a 2-atom Pt cluster on monolayer MoS2, lowest heaped or upright form; r2SCAN+rVV10; shortest Pt-Pt bond length in the cluster 2.36 Å; shortest distance to a surface S atom 2.36 Å; Bader charge transfer from the cluster to the support (positive when the cluster loses electrons) -0.02 e; sum of the Hirshfeld spin moments of the cluster atoms 1.6 Bohr magnetons; E_adh (vs. isolated cluster at its as-adsorbed geometry, positive if bound) 2.19 eV
Pt_2 cluster on the clean Ta-terminated θ-TaN(0001) surface, lowest-energy structure lying parallel to the surface; DFT (PBEsol); shortest Pt-Pt bond length in the cluster 2.95 Å; shortest distance to a surface Ta atom 2.55 Å; Bader charge transfer from the cluster to the support (positive when the cluster loses electrons) -1.73 e; sum of the Hirshfeld spin moments of the cluster atoms 0.0 Bohr magnetons; E_adh (vs. isolated cluster at its as-adsorbed geometry, positive if bound) 13.01 eV